Calculated properties

formula, symmetry, case, functional, remark, result, experimental value
Pt₃Mg₅, I4/mcm, -, PET-OMat-S (machine-learned potential), without LO-TO splitting, highest zone-center phonon frequency 430 cm⁻¹, -
Zr₅Te₄, I4/m, -, LDA, -, density of states within about 0.4 eV of the Fermi level 0.687 states/eV per atom, -
Al₄Co₅Ti, P4/mmm, "neutral antisite aluminum on the titanium sublattice (Al(Ti)), supercell of 40 atoms", PBEsol, -, density of states within about 0.4 eV of the Fermi level 0.559 states/eV per atom; spin polarisation near the Fermi level 3.76 %; largest spin moment on one atom 0.183 μB, -
Zn₅Pd₂Ir, I4/mmm, "neutral carbon interstitial (Cᵢ), supercell of 32 atoms", r2SCAN, -, density of states within about 0.4 eV of the Fermi level 0.273 states/eV per atom, -
GeAsSe, C2/m, -, EV93, doubtful, mean electron effective mass 0.19 electron masses, -
CdHgSeTe, R3m, "(11-20) surface, 8.9 Å film", PBEsol, -, ionization potential 5.27 eV, -
zinc blende AlAs, F4̄3m, "bismuth-on-arsenic substitution (Bi(As)), 1 out of 27", HSE06, -, theoretical widest gap near the Fermi level 2.007 eV; theoretical gap between filled and empty levels 2.007 eV, undoped AlAs (F-43m): band gap = 2.15 eV (300 K)
SnTaS₃Se, P3m1, "neutral sulfur vacancy (V(S)) (site 2 of 3), supercell size: 24 atoms, reference: pure elements", rVV10, -, formation energy 1.44 eV, -